When orthorhombic Cs2GeICl3 (No. 62) (window: 120 400) is calculated with DFT-r2SCAN, the scattering efficiency of the strongest Raman line between 120 and 400 cm⁻¹ is 1058.3 10⁻⁹ per cm and steradian, the scattering efficiency of all the Raman lines between 120 and 400 cm⁻¹, longitudinal ones aside is 2516.8 10⁻⁹ per cm and steradian, the share of the strongest Raman line between 120 and 400 cm⁻¹ in the spectrum's area is 36 % and the highest vibration at Γ, without the longitudinal shift is 297 cm⁻¹.